crystal & space group & theory & remark & result \\
\hline
RbScTe2 & R-3m & PET-OMat-S (machine-learned potential) & - & isotropic shear modulus μ (Hill approximation) 17.58 GPa; aggregate Young's modulus Y (VRH) 43.89 GPa; elastic stiffness constant C11 53.36 GPa; elastic stiffness constant C12 14.62 GPa; elastic stiffness constant C13 18.06 GPa; elastic stiffness constant C33 53.47 GPa \\
ordered K0.5Na0.5MgGe2O5F & #12 & HSE06 hybrid DFT & doubtful & hole effective mass (harmonic mean over directions) 3.623 m_e \\